Calculated properties

RbBa2TaO5 (Immm), -0.8% biaxial strain in the (010) plane / r2SCAN meta-GGA (remark: doubtful: two programs disagree under PBEsol) / static relative permittivity 26
vacancy-ordered double perovskite HfCs2Cl6 / SG4 / static relative permittivity 7